Formula  Case  Method  sum of the sphere-projected local magnetic moments on the OH at 6.39 fs [μ_B]  sum of the sphere-projected local magnetic moments on the OH at 14.08 fs [μ_B]  sum of the sphere-projected local magnetic moments on the OH at 23.03 fs [μ_B]  sum of the sphere-projected local magnetic moments on the OH at 36.53 fs [μ_B]  sum of the sphere-projected local magnetic moments on the OH at 51.53 fs [μ_B]
hydroxylated α-Al2O3(0001), with 5.1 terminal OH and 5.1 bridging OH per nm²  recoil ejection of OH from the surface, single 6.835 eV recoil event, entire OH fragment knocked perpendicularly away from the surface, initially held by 1 O–Al bond with its O atom 0.61 Å lower than the highest atom, lateral cell area 1.37 nm², 0 K  r2SCAN molecular dynamics  0.00  0.00  0.00  0.54  0.61